Simulation summary

ordered In₀.₅Ga₀.₅As (space group Aem2, no. 39) | r2SCAN | V/N: 25.5 Å3/atom